Simulation summary

At the PBEsol ΔSCF on r2SCAN geometries level, an added O atom (bonded to 5 Ti at 2.08 to 2.24 Å; in the electrode's outer plane against the amorphous HfO2) at O on N's site (in the electrode's outer plane against the amorphous HfO2) in a stack of a-HfO$_{2}$/a-SiO$_{2}$ MIM structure (TiN(001) electrodes, added O dose of 1.7 × 10¹⁴ atoms/cm²) (remark: atoms' shifts narrowly missed their lab check; one small model of the interface; the stack has a lower, rebuilt form; the shift's zero is unsure by a few tenths of an eV) shows a ΔBE(O 1s) vs. the defect-free a-HfO$_{2}$ average at 3–5.5 Å from the metal of -0.50 eV, an O 1s binding energy shift due to initial-state effects, taking as reference the mean line 3 to 5.5 Å from the metal in the defect-free amorphous HfO$_{2}$ layer of 0.32 eV and a core-hole screening contribution to the O 1s binding energy shift, referenced to the average over sites 3–5.5 Å from the metal in defect-free a-HfO$_{2}$ of -0.82 eV.
According to r2SCAN+rVV10, the reaction ZrCl4 → ZrCl3* + Cl* (dissociative adsorption) on clean anatase TiO$_{2}$ (101) surface (1.16 nm² supercell) (remark: charges from the smooth valence density) has a total Bader charge of the atoms that came from the gas, at the transition state of 0.05 e and a total Bader charge of the incoming gas-phase atoms with the products adsorbed of 0.11 e.
At the level of a mean-field microkinetic model on rev-vdW-DF2 (worse than guessing on published processes), thermal ALD of Cu on Cu(111) from Cu(hfac)(cod), then O2, then H2 (doses: 10 Pa for 2 s then 100 Pa for 10 s then 100 Pa for 10 s, with 5 s purges, cod: 1,5-cyclooctadiene, hfac: hexafluoroacetylacetonate) (remark: this model missed its lab check; the precursor already loosens a ligand as it lands; the model has no sink for the precursor's carbon, so any that stays limits growth; no sign that the precursor is stable; saturation is unsure, as dense layers rebuild the surface; the precursor may go on decomposing, so the real window may end far lower; the film may be impure) shows an atomic layer deposition window, upper temperature (scanned 50–400 °C) of 400 °C.
At the RPBE on r2SCAN geometries level, Zr_Pd in a-Pd$_{80}$Si$_{20}$ (arithmetic mean over sites) (remark: not checked against measurements; a learned potential made the glass; some hops differ from the host atom's; sites were chosen for an easy hop of the host's atom) shows a binding energy to a neighboring Pd vacancy (positive = attractive) of 0.03 eV.
According to rev-vdW-DF2, the band of the twist of CH2 bonded to C and Ru (mixed with the rock of CH2 bonded to C and Ru; the lower in wavenumber of 2 such; one mode per cell) at the reacting site after the step Ru(dmbd)(CO)3 → Ru(dmbd)(CO)2* + CO* (dmbd = 2,3-dimethylbutadiene) on bare Mo(110) (1.1 nm² cell) (remark: not checked against measurements; the product may have lower forms) has an infrared intensity per cell for polarization perpendicular to the surface of 0.4 km/mol.
At the r2SCAN on HSE06 geometries level, a complex of an interstitial fluorine atom and cadmium replacing gallium in hexagonal gallium mononitride (charge -1, spin 1/2, about C1 symmetry, nucleus: Ga with 4 N at 1.88 to 1.95 Å, 1.88 Å from the atom with the most spin) shows a nuclear quadrupole coupling constant (NQCC) of gallium-69 of 16.6 MHz and a net spin within the atom's Voronoi cell of -0.001 electrons.
According to r2SCAN ΔSCF on r2SCAN+rVV10 geometries, a surface Ti atom (bonded to 5 N, and to O of the adsorbate; level with the adsorbate-free surface's top heavy atom; one of 2 alike) beside reacted BuPO3H2 (split into C4H10O3P (on Ti) and H (on Ti)) on bare, unpassivated (100) TiN (coverage 0.56 × 10¹⁴ cm⁻²) (remark: its lab check passed, but had no case like this; other products may be lower) has a titanium 2p3/2 core-electron binding energy shift (ΔCEBE) from the same level in the substrate of 0.53 eV, a ΔBE_initial(Ti 2p3/2) vs. substrate peak of 0.62 eV and a final-state relaxation term in BE(Ti 2p3/2) − BE(substrate Ti 2p3/2) of -0.09 eV.
At the r2SCAN level, V_O defect in the interface region of a-La$_{2}$O$_{3}$ on a-HfO$_{2}$ (interface 1, depth 0.5 Å into a-La$_{2}$O$_{3}$, CN(Hf) = 1, CN(La) = 3, Fermi energy at the a-La$_{2}$O$_{3}$ VBM, molecular O$_{2}$ as reference) (remark: one site in one model; not checked against measurements) shows a defect formation energy E$_{f}$ for q = +1 of 3.64 eV, a defect formation energy E$_{f}$ for q = 0 of 6.70 eV, a defect formation energy E$_{f}$ for q = -1 of 10.21 eV and a defect formation energy E$_{f}$ for q = -2 of 14.06 eV.